DFT results

HSE run on K₂TiCl₂I₄ (space group C2/m) finished: calculated direct band gap = 1.844 eV, harmonic average of the effective mass of holes over crystal directions = 0.897 m_e
HSE run on mercuric cyanamide (space group R-3m) finished: calculated direct band gap = 2.204 eV